Relaxed structures from a DFT study of an O vacancy holding one H in amorphous In-Sb oxide (In:Sb = 5:1)

They can include metastable forms and reference structures, such as a clean host or a free molecule. Learned potentials proposed many of the starting structures, and made any amorphous part.

A periodic cell (HIn50O99Sb10, charge -1), relaxed in r2SCAN:
160
Lattice="12.7614 0 0 0 12.7614 0 0 0 12.7614" pbc="T T T"
O 2.557 11.888 0.216
O 9.356 11.255 0.381
In 4.929 2.029 0.509
O 9.366 1.69 0.594
O 3.998 9.741 0.748
In 8.924 9.33 0.942
In 7.765 12.702 0.896
In 1.177 0.665 1.005
O 2.754 2.284 1.043
Sb 1.528 6.32 1.008
O 12.17 11.984 1.056
In 4.82 5.781 1.206
O 12.377 2.028 1.366
O 7.846 5.08 1.534
O 10.917 5.055 1.51
In 11.322 7.228 1.499
O 6.757 1.92 1.571
O 1.575 9.822 1.656
O 4.833 0.349 1.849
In 10.853 0.697 1.891
In 8.497 3.142 1.903
O 1.145 4.647 1.941
O 3.132 6.959 1.914
H 6.455 9.467 1.867
In 3.564 11.556 2.094
O 9.284 7.565 2.226
O 0.536 7.295 2.428
O 5.891 6.976 2.588
O 11.284 9.213 2.577
In 12.059 3.787 2.734
O 8.999 0.276 2.808
O 4.255 4.455 2.778
In 0.002 10.71 2.788
In 2.52 3.292 2.892
O 1.613 12.383 2.902
O 8.809 10.12 3.008
O 10.276 2.656 3.082
In 2.561 8.637 3.114
In 7.785 6.237 3.308
In 5.62 1.568 3.434
In 5.819 8.868 3.471
O 4.046 10.135 3.58
Sb 7.605 11.644 3.705
O 11.699 12.19 3.833
O 7.649 2.556 3.944
O 0.68 2.672 3.91
Sb 9.848 8.716 3.862
O 3.442 1.607 3.991
O 10.892 7.148 4.32
In 0.574 0.698 4.533
O 12.515 5.193 4.54
O 0.907 9.315 4.461
In 9.442 1.449 4.63
In 4.259 5.507 4.623
In 0.235 7.26 4.628
O 8.149 7.935 4.598
O 6.077 12.718 4.623
O 8.836 4.841 4.722
O 6.335 5.332 4.663
O 2.935 7.285 4.748
O 6.701 10.23 4.858
O 5.44 2.815 5.188
O 2.816 3.988 5.162
O 8.688 12.202 5.296
Sb 7.248 3.812 5.389
O 10.518 9.697 5.373
O 5.408 8.062 5.522
O 11.281 1.211 5.667
In 10.587 5.513 5.745
In 4.883 11.38 5.679
Sb 3.591 2.218 5.84
In 0.689 3.82 5.838
In 11.077 11.712 5.947
O 0.58 12.11 6.146
O 1.625 1.884 6.341
O 3.433 9.937 6.297
In 7.23 8.649 6.415
O 8.708 2.49 6.47
In 1.239 10.114 6.473
O 4.02 0.432 6.59
Sb 3.744 7.963 6.561
O 11.504 3.926 6.734
O 12.225 7.166 6.742
O 4.117 6.064 6.769
O 9.506 6.799 6.96
O 1.821 8.072 7.103
O 6.791 4.118 7.221
In 10.596 8.603 7.296
In 7.824 11.931 7.326
O 8.701 9.817 7.395
O 5.931 10.829 7.437
In 10.714 2.162 7.493
O 1.298 5.06 7.517
O 12.014 10.177 7.467
O 9.971 12.654 7.55
O 4.029 2.981 7.56
O 6.785 1.008 7.769
In 1.196 0.399 7.948
Sb 7.695 2.695 8.286
In 3.448 4.853 8.334
Sb 0.685 6.887 8.274
O 7.226 7.644 8.31
O 4.398 8.418 8.392
O 1.966 10.932 8.356
In 4.747 1.281 8.652
O 12.44 2.202 8.748
O 8.989 4.084 8.748
In 8.742 6.116 8.799
In 4.074 10.468 8.777
O 2.735 0.85 9.181
In 0.464 4.046 9.325
O 2.312 6.619 9.282
O 9.01 1.626 9.386
O 12.207 5.863 9.426
O 9.815 7.924 9.417
In 8.249 9.308 9.442
O 12.495 12.482 9.398
O 0.054 8.329 9.465
In 0.232 10.417 9.534
O 8.222 11.427 9.495
In 10.273 12.12 9.497
O 6.201 2.752 9.551
In 5.8 7.407 9.821
O 4.909 12.198 9.783
O 2.469 3.84 9.864
O 4.746 5.566 9.872
O 10.898 10.327 10.333
O 7.373 6.026 10.547
O 6.346 9.429 10.453
In 12.257 1.516 10.813
O 3.176 10.395 10.836
In 6.653 11.788 10.79
In 6.169 4.27 10.925
In 11.36 7.612 10.863
In 3.042 12.673 11.012
In 3.194 6.599 11.099
O 10.685 2.998 11.172
O 10.475 0.412 11.284
O 4.121 1.717 11.426
Sb 9.069 1.974 11.404
O 0.346 3.587 11.422
O 10.184 6.028 11.615
O 7.527 0.763 11.66
O 1.3 1.071 11.681
O 0.556 10.295 11.684
In 2.396 3.094 11.806
O 8.036 3.589 11.824
O 4.998 7.25 12.019
In 11.505 4.552 12.314
O 2.041 7.921 12.335
In 11.282 10.813 12.335
In 8.32 6.032 12.461
Sb 2.28 9.884 12.523
O 2.68 5.242 12.579
O 7.707 8.075 12.64
In 5.834 9.144 12.64
O 5.201 4.122 12.737
O 12.669 6.419 12.66
O 10.827 8.674 12.674
O 6.514 11.186 12.739

A periodic cell (HIn50O99Sb10, charge -1), relaxed in HSE06:
160
Lattice="12.7614 0 0 0 12.7614 0 0 0 12.7614" pbc="T T T"
O 5.245 4.153 0.011
O 2.546 11.901 0.211
O 9.386 11.23 0.364
In 4.905 2.055 0.542
O 9.366 1.687 0.58
O 4.012 9.787 0.695
In 8.936 9.323 0.937
In 7.819 12.687 0.889
In 1.183 0.668 1.003
Sb 1.534 6.313 1.017
O 2.731 2.316 1.05
O 12.164 11.985 1.057
In 4.801 5.751 1.266
O 12.395 2.01 1.422
O 7.919 5.054 1.535
O 10.979 5.07 1.516
In 11.346 7.236 1.472
O 6.736 1.891 1.59
O 1.599 9.834 1.658
O 4.758 0.376 1.86
In 10.858 0.705 1.881
In 8.478 3.097 1.908
O 3.135 6.97 1.894
H 6.427 9.49 1.891
O 1.153 4.657 1.96
In 3.556 11.534 2.085
O 9.327 7.56 2.213
O 0.553 7.294 2.431
O 5.932 6.976 2.543
O 11.313 9.198 2.592
In 12.056 3.783 2.748
O 9.036 0.255 2.784
O 4.207 4.467 2.822
In 0.014 10.714 2.771
In 2.496 3.286 2.911
O 1.612 12.389 2.89
O 8.805 10.092 2.997
O 10.258 2.665 3.086
In 2.537 8.613 3.127
In 7.793 6.218 3.287
In 5.585 1.523 3.45
In 5.794 8.85 3.476
O 4.025 10.084 3.53
Sb 7.572 11.609 3.707
Sb 9.856 8.711 3.841
O 0.665 2.677 3.942
O 11.739 12.154 3.863
O 3.404 1.622 4.019
O 7.643 2.52 3.962
O 10.87 7.152 4.354
In 0.589 0.689 4.526
O 0.905 9.276 4.473
In 9.435 1.42 4.618
O 12.508 5.204 4.554
O 6.317 5.296 4.623
In 0.189 7.26 4.626
O 8.169 7.902 4.56
O 6.005 12.656 4.596
O 8.806 4.837 4.735
In 4.244 5.483 4.679
O 2.997 7.284 4.755
O 6.698 10.198 4.866
O 5.424 2.791 5.176
O 2.803 3.986 5.201
O 8.629 12.215 5.282
Sb 7.231 3.792 5.365
O 10.478 9.699 5.362
O 5.434 8.04 5.546
O 11.264 1.177 5.66
In 10.556 5.507 5.749
In 4.879 11.373 5.728
Sb 3.572 2.225 5.856
In 0.677 3.832 5.853
In 11.119 11.694 5.951
O 0.63 12.1 6.134
O 3.437 9.911 6.243
O 1.618 1.891 6.364
In 7.287 8.554 6.374
O 8.728 2.483 6.487
In 1.259 10.093 6.467
O 4.009 0.451 6.597
Sb 3.761 7.965 6.566
O 11.481 3.918 6.698
O 4.105 6.068 6.803
O 12.229 7.186 6.759
O 9.495 6.815 6.961
O 1.841 8.06 7.108
O 6.782 4.082 7.182
In 10.598 8.61 7.272
In 7.826 11.928 7.322
O 8.661 9.792 7.367
O 12.024 10.174 7.434
In 10.72 2.148 7.463
O 1.274 5.072 7.532
O 5.891 10.91 7.491
O 9.973 12.607 7.537
O 4.027 2.981 7.566
O 6.804 1.013 7.773
In 1.26 0.36 7.929
Sb 7.699 2.705 8.276
Sb 0.688 6.901 8.276
O 7.2 7.623 8.307
O 1.992 10.909 8.338
In 3.434 4.844 8.359
O 4.397 8.441 8.39
In 4.773 1.265 8.626
O 8.931 4.128 8.747
O 12.38 2.253 8.768
In 8.717 6.14 8.801
In 4.1 10.482 8.832
O 2.771 0.822 9.18
In 0.441 4.071 9.336
O 2.294 6.612 9.301
O 9.017 1.668 9.374
O 12.208 5.893 9.427
O 9.789 7.949 9.411
In 8.209 9.309 9.393
O 12.531 12.496 9.351
O 6.204 2.764 9.531
O 0.049 8.346 9.452
In 0.26 10.431 9.531
O 8.246 11.418 9.481
In 10.296 12.116 9.482
In 5.781 7.406 9.829
O 4.934 12.226 9.837
O 2.433 3.825 9.859
O 4.734 5.554 9.886
O 10.954 10.357 10.329
O 6.364 9.447 10.436
O 7.363 6.032 10.57
In 12.255 1.536 10.789
In 11.34 7.633 10.835
O 3.156 10.435 10.828
In 6.693 11.792 10.789
In 6.166 4.267 10.924
In 3.057 12.71 11.033
In 3.18 6.627 11.107
O 10.484 0.44 11.238
O 10.683 3.009 11.213
Sb 9.076 1.982 11.388
O 0.333 3.608 11.429
O 4.099 1.759 11.469
O 7.574 0.745 11.655
O 1.282 1.089 11.682
O 10.191 6.066 11.657
O 0.574 10.303 11.682
In 2.369 3.107 11.808
O 8.023 3.568 11.796
O 4.979 7.341 11.916
In 11.504 4.576 12.318
O 2.049 7.945 12.346
In 11.307 10.801 12.335
In 8.314 6.043 12.466
Sb 2.288 9.897 12.516
O 2.684 5.258 12.578
In 5.845 9.165 12.626
O 12.699 6.426 12.668
O 7.693 8.073 12.681
O 10.846 8.68 12.66
O 6.569 11.183 12.734

A periodic cell (In50O100Sb10), relaxed in r2SCAN:
160
Lattice="12.7614 0 0 0 12.7614 0 0 0 12.7614" pbc="T T T"
O 9.208 11.161 0.279
O 2.817 11.852 0.354
In 5.023 2.225 0.475
O 9.179 1.596 0.706
O 4.054 9.485 0.698
In 7.58 12.466 0.818
Sb 1.528 6.364 1.026
In 8.904 9.286 0.968
In 1.277 0.591 1.144
O 2.844 2.252 1.109
O 12.055 11.955 1.072
In 4.796 5.9 1.171
O 12.38 1.977 1.371
O 5.517 0.388 1.548
O 7.984 5.137 1.509
In 11.336 7.213 1.524
O 10.91 5.01 1.572
O 1.471 9.794 1.589
In 4.59 11.318 1.61
In 10.782 0.678 1.888
O 6.414 2.773 1.878
O 1.134 4.658 1.938
O 3.119 7.062 1.904
In 8.457 3.16 1.984
O 9.323 7.629 2.236
O 6.624 10.58 2.346
O 6.043 7.236 2.373
O 0.513 7.291 2.438
O 11.328 9.238 2.589
O 8.402 0.128 2.733
In 12.079 3.724 2.71
O 4.176 4.659 2.766
In 12.718 10.796 2.829
In 2.541 3.352 2.885
O 1.327 12.446 3.046
O 10.248 2.461 3.088
In 2.583 8.805 3.065
O 9.001 10.254 3.105
In 7.806 6.278 3.236
In 5.718 1.629 3.444
O 4.137 10.196 3.454
In 5.84 8.907 3.568
Sb 7.644 11.474 3.845
O 11.398 12.29 3.842
O 3.56 1.662 3.91
O 0.681 2.714 3.935
Sb 9.934 8.75 3.884
O 7.739 2.492 4.085
O 10.947 7.168 4.303
O 6.051 12.556 4.347
O 0.893 9.372 4.446
O 8.174 7.968 4.505
In 0.37 0.763 4.585
O 12.559 5.236 4.558
O 6.345 5.368 4.58
In 4.238 5.558 4.63
In 0.317 7.286 4.628
O 8.857 4.861 4.691
O 2.942 7.374 4.691
In 9.463 1.398 4.752
O 2.826 3.996 5.147
O 6.785 10.194 5.063
O 5.481 2.842 5.234
Sb 7.259 3.869 5.385
O 10.532 9.684 5.445
O 8.684 12.227 5.351
O 5.448 8.031 5.527
In 10.62 5.57 5.721
In 4.865 11.409 5.659
O 11.287 1.268 5.821
Sb 3.588 2.232 5.791
In 0.697 3.849 5.847
In 11.043 11.703 6.051
O 3.405 9.96 6.185
O 0.489 12.13 6.172
O 1.63 1.889 6.326
In 7.381 8.407 6.399
O 4.05 0.466 6.527
Sb 3.725 8.009 6.502
In 1.221 10.153 6.456
O 8.768 2.469 6.557
O 4.082 6.098 6.722
O 11.531 4.021 6.758
O 12.195 7.155 6.779
O 9.435 6.84 6.901
O 1.783 8.084 7.021
O 6.883 4.171 7.235
In 10.621 8.6 7.366
O 8.659 9.76 7.426
In 7.794 11.861 7.388
O 3.985 2.981 7.541
O 12.021 10.182 7.515
O 5.801 11.002 7.497
In 10.704 2.335 7.598
O 1.307 5.051 7.552
O 9.895 12.577 7.602
O 6.78 0.989 7.757
In 1.157 0.434 7.973
Sb 7.709 2.652 8.293
In 3.415 4.851 8.268
Sb 0.699 6.915 8.278
O 7.245 7.536 8.288
O 4.4 8.473 8.301
O 1.961 10.963 8.338
In 4.718 1.279 8.607
O 9.09 4.006 8.747
O 12.417 2.234 8.837
In 8.775 6.047 8.778
In 4.039 10.498 8.784
O 2.687 0.921 9.222
O 2.383 6.75 9.194
In 0.483 4.055 9.388
O 9.841 7.861 9.416
O 12.474 12.509 9.447
O 8.952 1.573 9.48
O 6.187 2.744 9.511
O 12.262 5.88 9.477
O 0.051 8.346 9.473
In 8.263 9.235 9.464
O 8.211 11.359 9.545
In 10.252 12.127 9.548
In 0.235 10.437 9.559
O 4.758 5.526 9.733
In 5.724 7.354 9.662
O 4.83 12.255 9.796
O 2.479 4.086 10.016
O 6.312 9.352 10.314
O 10.891 10.314 10.342
O 7.387 6.002 10.494
In 6.588 11.792 10.695
In 6.146 4.29 10.849
In 12.249 1.477 10.931
In 11.396 7.558 10.888
O 3.186 10.415 10.865
In 3.124 6.41 11.04
In 3.052 12.705 11.075
O 10.642 2.926 11.335
O 10.429 0.371 11.372
O 4.106 1.792 11.454
Sb 9.006 1.914 11.485
O 0.33 3.514 11.463
O 10.192 5.976 11.611
O 7.419 0.714 11.706
O 0.586 10.389 11.698
O 1.307 0.995 11.811
O 7.957 3.525 11.833
In 2.381 3.082 11.886
O 4.95 7.139 11.88
O 2.021 7.893 12.283
In 11.257 10.765 12.348
In 11.502 4.52 12.371
In 8.309 5.995 12.399
In 5.808 8.98 12.385
O 5.14 4.294 12.622
O 2.65 5.225 12.648
O 7.686 8.061 12.622
Sb 2.282 9.865 12.55
O 6.202 11.075 12.58
O 12.647 6.395 12.678
O 10.817 8.642 12.681

A periodic cell (HIn50O99Sb10, charge +1), relaxed in r2SCAN:
160
Lattice="12.7614 0 0 0 12.7614 0 0 0 12.7614" pbc="T T T"
O 5.218 4.219 0.046
O 6.474 11.199 0.174
O 2.516 11.884 0.236
O 9.372 11.211 0.3
In 4.901 2.163 0.524
O 9.365 1.666 0.619
O 3.996 9.73 0.793
In 8.972 9.311 0.905
In 7.928 12.675 0.905
In 1.16 0.691 1.011
Sb 1.501 6.324 0.988
O 2.77 2.294 1.087
O 12.159 11.998 1.075
H 5.395 12.316 1.141
In 4.852 5.884 1.265
O 12.37 2.054 1.38
O 10.853 5.058 1.477
In 11.317 7.233 1.509
O 4.782 0.147 1.646
O 6.66 1.904 1.624
O 7.785 5.067 1.564
O 1.608 9.862 1.715
In 8.468 3.125 1.896
O 1.096 4.664 1.933
O 3.096 6.935 1.933
In 10.87 0.725 1.959
O 9.306 7.566 2.202
In 3.378 11.471 2.196
O 0.511 7.31 2.416
O 6.026 7.31 2.441
O 11.264 9.243 2.613
In 12.012 3.805 2.735
O 8.973 0.234 2.814
O 4.28 4.507 2.799
In 12.743 10.737 2.793
In 2.497 3.36 2.894
O 8.67 10.075 2.948
O 1.576 12.425 2.939
O 10.245 2.634 3.107
In 2.557 8.585 3.147
In 7.824 6.29 3.258
In 5.636 1.708 3.474
O 4.034 10.098 3.621
Sb 7.493 11.62 3.714
O 3.502 1.669 3.93
O 0.651 2.705 3.916
Sb 9.802 8.777 3.865
O 11.678 12.2 3.856
O 7.637 2.607 3.961
In 5.642 8.656 3.954
O 10.78 7.175 4.357
O 12.466 5.239 4.544
O 0.938 9.248 4.486
O 5.932 12.723 4.465
In 0.526 0.737 4.577
O 6.378 5.439 4.636
In 0.075 7.313 4.62
O 8.116 7.95 4.572
In 9.396 1.409 4.668
O 8.853 4.9 4.727
In 4.298 5.397 4.73
O 3.544 7.451 4.69
O 6.601 10.267 4.857
O 5.402 2.98 5.192
O 2.764 3.992 5.152
O 8.547 12.217 5.297
Sb 7.281 3.893 5.398
O 10.466 9.722 5.402
O 11.262 1.204 5.702
In 4.883 11.404 5.728
Sb 3.566 2.231 5.832
In 0.646 3.844 5.834
In 10.549 5.547 5.817
O 5.68 8.067 5.987
In 11.129 11.7 5.995
O 0.626 12.085 6.137
O 1.608 1.887 6.32
O 3.508 9.88 6.36
O 3.997 0.454 6.546
O 8.719 2.534 6.464
In 1.321 10.082 6.489
In 7.639 8.088 6.614
Sb 3.872 7.941 6.714
O 11.485 3.96 6.757
O 4.112 6.012 6.826
O 12.168 7.176 6.768
O 9.413 6.834 7.046
O 1.864 7.953 6.975
O 6.813 4.17 7.227
In 10.645 8.646 7.397
In 7.796 11.86 7.363
In 10.692 2.193 7.512
O 1.277 5.05 7.511
O 8.682 9.731 7.47
O 12.073 10.183 7.451
O 9.928 12.589 7.533
O 4.022 2.954 7.56
O 5.811 11.064 7.569
O 6.792 1.037 7.722
In 1.227 0.387 7.947
Sb 0.707 6.877 8.246
Sb 7.69 2.71 8.282
In 3.455 4.803 8.387
O 1.998 10.907 8.365
In 4.79 1.223 8.617
O 7.35 7.545 8.61
O 4.389 8.407 8.572
O 12.421 2.205 8.742
O 9.032 4.067 8.753
In 4.106 10.505 8.855
In 8.925 6.071 9.134
O 2.782 0.799 9.175
In 0.427 4.052 9.313
O 2.317 6.595 9.27
O 8.994 1.605 9.382
O 12.198 5.888 9.419
O 0.117 8.34 9.434
O 12.512 12.492 9.389
O 9.934 7.955 9.47
In 8.309 9.305 9.549
In 0.26 10.431 9.537
O 8.222 11.413 9.55
In 10.267 12.133 9.492
O 6.207 2.754 9.551
O 2.417 3.801 9.855
O 4.734 5.539 9.931
O 4.926 12.242 9.936
In 5.813 7.375 9.953
O 10.926 10.345 10.314
O 6.373 9.467 10.552
O 7.354 5.965 10.707
In 12.256 1.52 10.801
In 11.484 7.592 10.9
O 3.195 10.394 10.878
In 6.664 11.732 10.89
In 6.153 4.227 10.973
In 3.168 6.599 11.097
In 3.071 12.726 11.063
O 10.657 2.987 11.158
O 10.486 0.405 11.291
Sb 9.061 1.945 11.403
O 0.303 3.596 11.417
O 4.101 1.816 11.459
O 10.111 6.003 11.473
O 7.543 0.71 11.707
O 1.301 1.099 11.694
O 0.555 10.262 11.695
In 2.346 3.12 11.816
O 8.008 3.513 11.898
O 4.952 7.26 12.059
In 11.448 4.548 12.285
In 11.314 10.838 12.311
O 2.014 7.918 12.363
Sb 2.283 9.887 12.536
O 2.622 5.238 12.557
In 8.331 6.046 12.55
O 12.619 6.421 12.637
O 7.648 8.095 12.711
O 10.851 8.662 12.674
In 5.785 9.137 12.654

A periodic cell (HIn50O99Sb10, charge +1), relaxed in HSE06:
160
Lattice="12.7614 0 0 0 12.7614 0 0 0 12.7614" pbc="T T T"
O 7.623 8.081 0.018
O 5.238 4.253 0.06
O 6.508 11.178 0.148
O 2.497 11.889 0.214
O 9.389 11.164 0.283
In 4.884 2.194 0.546
O 9.348 1.668 0.629
O 3.999 9.762 0.721
In 8.979 9.287 0.92
In 7.981 12.616 0.915
In 1.166 0.691 1.003
Sb 1.496 6.321 0.984
O 2.762 2.315 1.095
O 12.145 12.004 1.068
H 5.397 12.315 1.071
In 4.831 5.877 1.295
O 12.398 2.041 1.437
O 10.924 5.077 1.496
In 11.335 7.242 1.5
O 4.774 0.135 1.563
O 7.869 5.055 1.582
O 6.603 1.969 1.685
O 1.606 9.868 1.69
In 8.454 3.092 1.933
O 1.109 4.676 1.944
O 3.089 6.95 1.902
In 10.882 0.748 1.956
O 9.338 7.559 2.221
In 3.397 11.461 2.158
O 0.523 7.311 2.409
O 6.01 7.254 2.484
O 11.281 9.236 2.636
O 9.039 0.221 2.798
In 12.021 3.805 2.754
O 4.239 4.533 2.828
In 12.746 10.746 2.759
In 2.489 3.365 2.905
O 1.605 12.431 2.91
O 8.667 10.051 2.95
O 10.24 2.648 3.125
In 2.521 8.569 3.13
In 7.823 6.282 3.268
In 5.618 1.697 3.512
O 4.003 10.034 3.532
Sb 7.424 11.597 3.68
O 0.656 2.713 3.946
Sb 9.804 8.78 3.866
O 11.742 12.181 3.884
O 3.486 1.704 3.958
O 7.646 2.566 4.013
In 5.577 8.632 3.951
O 10.781 7.196 4.399
O 5.789 12.644 4.368
O 12.485 5.257 4.546
O 0.946 9.215 4.493
In 0.568 0.729 4.562
O 6.371 5.389 4.63
In 0.064 7.315 4.62
O 8.141 7.929 4.573
In 9.393 1.365 4.665
O 3.545 7.448 4.692
O 8.836 4.893 4.756
In 4.296 5.407 4.752
O 6.548 10.247 4.809
O 5.41 2.946 5.22
O 2.775 4.001 5.19
O 8.411 12.252 5.268
Sb 7.281 3.871 5.405
O 10.436 9.742 5.398
O 11.244 1.165 5.712
In 0.664 3.871 5.84
In 10.541 5.556 5.807
In 4.884 11.414 5.765
Sb 3.561 2.248 5.854
O 5.68 8.042 5.98
In 11.194 11.685 6.008
O 0.684 12.077 6.12
O 1.615 1.89 6.336
O 3.519 9.868 6.304
O 8.748 2.508 6.507
In 1.342 10.062 6.475
O 4.005 0.479 6.561
In 7.638 8.056 6.596
O 11.49 3.972 6.702
Sb 3.876 7.948 6.711
O 4.095 6.027 6.842
O 12.186 7.201 6.784
O 1.886 7.967 7.005
O 9.425 6.833 7.053
O 6.832 4.136 7.221
In 10.64 8.652 7.374
O 8.656 9.698 7.449
O 12.094 10.169 7.42
In 7.802 11.856 7.357
In 10.713 2.228 7.47
O 1.259 5.072 7.529
O 9.911 12.5 7.511
O 4.016 2.965 7.575
O 5.808 11.077 7.584
O 6.808 1.035 7.748
In 1.301 0.339 7.924
Sb 7.707 2.702 8.297
Sb 0.709 6.899 8.257
O 2.019 10.894 8.343
In 3.438 4.81 8.401
In 4.811 1.232 8.617
O 7.329 7.517 8.59
O 4.395 8.428 8.553
O 12.34 2.278 8.777
O 9.011 4.084 8.767
In 4.117 10.513 8.889
In 8.899 6.08 9.122
O 2.815 0.779 9.176
In 0.415 4.084 9.334
O 2.304 6.601 9.289
O 12.539 12.517 9.327
O 8.985 1.616 9.411
O 12.205 5.918 9.427
O 0.109 8.357 9.433
O 6.213 2.768 9.544
O 9.907 7.962 9.473
In 8.278 9.294 9.505
In 0.268 10.45 9.523
O 8.231 11.394 9.543
In 10.269 12.144 9.479
O 2.393 3.805 9.855
O 4.725 5.537 9.933
In 5.802 7.363 9.94
O 4.948 12.253 9.96
O 10.966 10.384 10.301
O 6.39 9.451 10.532
O 7.353 5.969 10.718
In 12.245 1.539 10.784
In 11.467 7.597 10.886
O 3.169 10.424 10.858
In 6.692 11.741 10.886
In 6.149 4.232 10.972
In 3.162 6.615 11.106
In 3.084 12.753 11.077
O 10.648 2.984 11.232
O 10.491 0.418 11.267
Sb 9.057 1.943 11.419
O 0.289 3.615 11.427
O 4.083 1.845 11.487
O 10.113 6.025 11.525
O 7.579 0.679 11.741
O 1.283 1.118 11.691
O 0.561 10.273 11.68
In 2.324 3.13 11.816
O 7.98 3.487 11.871
O 4.945 7.294 12.011
In 11.446 4.568 12.302
In 11.325 10.825 12.304
O 2.019 7.935 12.361
O 2.609 5.249 12.548
Sb 2.278 9.896 12.515
In 8.316 6.051 12.558
O 12.636 6.435 12.637
In 5.789 9.147 12.614
O 10.86 8.662 12.67

A periodic cell (HIn50O99Sb10, charge +1), relaxed in r2SCAN:
160
Lattice="12.7614 0 0 0 12.7614 0 0 0 12.7614" pbc="T T T"
O 5.188 4.149 0.052
O 6.391 11.213 0.185
O 9.241 11.207 0.246
O 2.55 11.901 0.249
In 4.898 2.058 0.541
O 9.385 1.679 0.616
H 5.627 11.662 0.617
O 4.029 9.76 0.768
In 8.984 9.302 0.922
In 7.895 0.014 0.965
In 1.153 0.689 1.002
Sb 1.501 6.343 0.994
O 2.736 2.291 1.075
O 12.121 11.997 1.064
In 4.819 5.837 1.252
O 12.373 2.063 1.375
O 10.842 5.056 1.462
In 11.312 7.233 1.501
O 6.742 1.926 1.596
O 7.771 5.073 1.557
O 1.599 9.855 1.691
O 4.871 0.245 1.761
In 8.49 3.15 1.915
O 1.091 4.679 1.932
O 3.095 6.964 1.932
In 10.884 0.745 1.976
O 9.303 7.556 2.207
In 3.459 11.597 2.206
O 0.495 7.316 2.413
O 6.001 7.322 2.413
O 11.252 9.244 2.604
In 12.014 3.821 2.733
O 9.009 0.231 2.831
O 4.234 4.515 2.797
In 12.745 10.736 2.771
In 2.479 3.341 2.888
O 1.564 12.418 2.919
O 8.671 10.068 2.953
O 10.25 2.652 3.116
In 2.569 8.634 3.134
In 7.795 6.296 3.249
In 5.596 1.601 3.416
O 4.04 10.142 3.605
Sb 7.502 11.614 3.726
O 11.689 12.192 3.849
O 3.442 1.638 3.949
O 0.638 2.706 3.914
Sb 9.801 8.767 3.868
O 7.632 2.569 3.961
In 5.619 8.653 3.953
O 10.78 7.165 4.356
O 12.462 5.238 4.539
O 0.939 9.248 4.477
In 0.542 0.732 4.566
O 6.342 5.425 4.607
In 0.076 7.311 4.613
O 8.116 7.94 4.574
O 6.016 12.745 4.577
In 9.392 1.41 4.673
O 8.817 4.89 4.714
In 4.262 5.411 4.712
O 3.562 7.486 4.676
O 6.6 10.253 4.849
O 5.38 2.94 5.132
O 2.753 3.993 5.154
O 8.601 12.173 5.297
Sb 7.234 3.867 5.361
O 10.478 9.706 5.4
O 11.272 1.204 5.681
In 4.891 11.406 5.737
Sb 3.557 2.225 5.823
In 0.639 3.843 5.831
In 10.522 5.535 5.799
O 5.686 8.065 5.993
In 11.121 11.7 5.973
O 0.627 12.082 6.128
O 1.597 1.89 6.326
O 3.511 9.886 6.366
O 8.734 2.51 6.48
In 1.312 10.081 6.483
O 3.985 0.448 6.554
In 7.643 8.094 6.616
Sb 3.875 7.949 6.715
O 11.476 3.967 6.75
O 4.1 6.019 6.81
O 12.172 7.177 6.766
O 9.409 6.828 7.045
O 1.866 7.956 6.963
O 6.793 4.133 7.195
In 7.804 11.856 7.343
In 10.653 8.641 7.393
In 10.702 2.187 7.491
O 4.026 2.957 7.545
O 1.276 5.045 7.513
O 8.695 9.728 7.471
O 12.072 10.187 7.454
O 9.939 12.606 7.522
O 5.821 11.048 7.576
O 6.793 1.019 7.729
In 1.226 0.384 7.934
Sb 0.708 6.878 8.239
Sb 7.69 2.699 8.272
In 3.456 4.8 8.369
O 1.991 10.91 8.359
In 4.785 1.229 8.609
O 7.359 7.561 8.623
O 4.401 8.415 8.576
O 12.418 2.208 8.739
O 9.014 4.066 8.748
In 4.088 10.512 8.841
In 8.927 6.066 9.139
O 2.775 0.813 9.165
O 2.335 6.617 9.24
In 0.435 4.048 9.315
O 8.979 1.593 9.399
O 12.215 5.889 9.428
O 0.124 8.342 9.435
O 12.513 12.491 9.384
O 6.201 2.75 9.539
O 9.947 7.943 9.468
O 8.238 11.412 9.526
In 10.28 12.142 9.472
In 8.338 9.305 9.559
In 0.263 10.432 9.55
O 2.428 3.842 9.878
O 4.736 5.527 9.913
In 5.812 7.358 9.938
O 4.918 12.239 9.929
O 10.906 10.345 10.305
O 6.413 9.486 10.611
O 7.344 5.953 10.707
In 12.253 1.518 10.797
In 6.678 11.744 10.826
In 11.493 7.591 10.903
O 3.166 10.417 10.867
In 6.134 4.202 10.985
In 3.051 12.726 11.047
In 3.145 6.568 11.079
O 10.659 2.976 11.154
O 10.487 0.386 11.293
Sb 9.06 1.936 11.404
O 0.311 3.591 11.418
O 4.098 1.795 11.455
O 10.113 5.997 11.466
O 7.535 0.682 11.72
O 1.292 1.087 11.686
O 0.54 10.291 11.71
In 2.361 3.118 11.828
O 8.009 3.508 11.876
O 4.944 7.192 12.039
In 11.454 4.542 12.279
O 2.03 7.929 12.35
In 11.252 10.874 12.297
In 8.333 6.023 12.541
Sb 2.279 9.907 12.543
O 2.631 5.245 12.578
O 12.621 6.429 12.63
O 7.648 8.081 12.736
O 10.838 8.673 12.668
In 5.765 9.016 12.671
